Simulation summary

HSE06 run on YBaF5 (P4/mmm) finished: calculated least direct gap = 8.76 eV, calculated band gap with spin-orbit coupling = 8.76 eV
r²SCAN run on η-Ta2N3 (Pnma) finished: states at the Fermi level = 0.26 per eV per atom
r²SCAN run on Na2Te4O9 (P-1) finished: elastic constant (C11) = 113 GPa, elastic constant (C12) = 14.3 GPa, elastic constant (C13) = 18.1 GPa, elastic constant (C22) = 50.1 GPa, elastic constant (C23) = 15.0 GPa, elastic constant (C33) = 59.6 GPa
r2SCAN shifted to the HSE06 gap run on LiPtF5 (C2/c) finished: refractive index at long wavelengths = 1.68, electronic permittivity = 2.81, refractive index at 589 nm = 1.72, birefringence at long wavelengths = 0.116, birefringence at 589 nm = 0.176, onset of direct absorption at 1 per μm = 3.48 eV
r²SCAN run on CrZr2S4 (C2/m) finished: volume = 19 Å³/atom
r²SCAN run on CdIn2S4 (Fd-3m) finished: bulk over shear modulus = 3.00, longitudinal sound speed = 4.70 km/s, transverse sound speed = 2.26 km/s, mean sound speed = 2.54 km/s, Debye temperature = 265 K, minimum lattice thermal conductivity = 0.63 W/(m K); vs experimental value: Debye temperature 480 K (200 K, calorimetric, effective value from heat capacity at this temperature)
HSE06 run on MnAgHF6 (P1) finished: sizes of the largest moments within atomic spheres (Mn) = 3.19 μB, sizes of the largest moments within atomic spheres (Ag) = 0.62 μB
r2SCAN+rVV10 run on C7H4ClFO (P21/c) finished: quadrupole coupling size (Cl) = 57.2 MHz, highest NQR line (Cl) = 28.9 MHz, field gradient Vzz (F) = 26.9 ×10²¹ V/m², field gradient's asymmetry (F) = 0.23
r2SCAN+rVV10 run on LaMg2Bi2 (P-3m1) finished: states at the Fermi level per eV per atom of its element (La 5d) = 1.45, states at the Fermi level per eV per atom of its element (La 4f) = 0.26, states at the Fermi level per eV per atom of its element (Bi 6s) = 0.024, states at the Fermi level per eV per atom of its element (Bi 6p) = 0.10
r²SCAN run on Zn6Pd6Y (Immm) finished: mean Bader basin volume (Y) = 14.5 Å³, mean Bader basin volume (Pd) = 18.3 Å³, mean Bader basin volume (Zn) = 12.1 Å³
r²SCAN run on Sc2NiGe (P21/m) finished: elastic constant (C46) = 1.8 GPa
r²SCAN run on Cu2SrP2 (I4/mmm) finished: resistivity times mean free path along worst axis = 39.6 ×10⁻¹⁶ Ω m²
r²SCAN run on In2ScY4 (R-3m) finished: plasma frequency = 2.20 eV, rms Fermi velocity = 2.56 ×10⁵ m/s, resistivity times mean free path = 27.9 ×10⁻¹⁶ Ω m², lowest plasma frequency = 2.08 eV, highest plasma frequency = 2.42 eV, resistivity times mean free path along best axis = 23.9 ×10⁻¹⁶ Ω m²
r²SCAN run on FeY (Cmcm) finished: electrons per atom (filled shells, Y 4d) = 2.2, band centre from the Fermi level (filled shells, Y 4d) = -1.66 eV, electrons per atom (filled shells, Fe 3d) = 6.7, band centre from the Fermi level (filled shells, Fe 3d) = -2.53 eV
HSE06 run on Pd5ScAs (P4/mmm) finished: calculated band gap = 0.0 eV
r²SCAN run on BaPtSn (C2/m) finished: states at the Fermi level per eV per atom of its element (Ba 5d) = 0.38, states at the Fermi level per eV per atom of its element (Pt 5d) = 0.26, states at the Fermi level per eV per atom of its element (Sn 5s) = 0.051, states at the Fermi level per eV per atom of its element (Sn 5p) = 0.45
r2SCAN+U run on RaCrP2O7 (P-1) finished: largest spin moment within a sphere = 3.11 μB
r²SCAN run on InTiZrN (P-3m1) finished: field gradient Vzz (Zr) = 2.96 ×10²¹ V/m², field gradient's asymmetry (Zr) = 0.00, quadrupole coupling size (Zr) = 12.6 MHz, highest NQR line (Zr) = 3.78 MHz, field gradient Vzz (Ti) = 1.80 ×10²¹ V/m², field gradient's asymmetry (Ti) = 0.00
r2SCAN shifted to the HSE06 gap run on SrAuScS3 (Pnma) finished: calculated onset above band gap = 0.04 eV, onset of direct absorption at 10 per μm = 2.65 eV, direct absorption at 589 nm = 7.3 per μm, efficiency of an ideal solar cell 0.5 μm thick by direct absorption = 17.4 %
r²SCAN run on Cu4Mn (I4/m) finished: volume = 12 Å³/atom
r²SCAN run on Ba4Pd2PtO10 (P21/c) finished: volume = 15 Å³/atom
r²SCAN run on kesterite-type copper zinc silicon selenide finished: mean electron mass = 0.15 m_e
r2SCAN+U run on Ni2CaO4 (C2/m) finished: magnetisation = 0.30 T
r²SCAN run on Al6InAg2Ca3 (R-3m) finished: absorption of a small sphere in water (400 to 700 nm) = 16 μm²/μm³, absorption of a small sphere in water (700 to 1350 nm) = 5.0 μm²/μm³